First-principles data

polar o-phase (Pca21) Hf<sub>0.5</sub>Zr<sub>0.5</sub>O<sub>2</sub> (011) film with 12 layers of metal ions and vacuum on both sides, c-axis polarization, alternating hafnium and zirconium planes, uptake of 3 H<sub>2</sub>O per face, negative face gaining 1 H⁺ from the positive face, both per 37 Å² cell; one-shot HSE06 on r²SCAN+rVV10 orbitals and geometries (remark: not checked against measurements; the bare film is only metastable; some molecules are loosely bound and turn easily; sensitive to the arrangement of H); change in ionisation energy from the bare film (from the bulk band edge, mean of both faces): -0.19 eV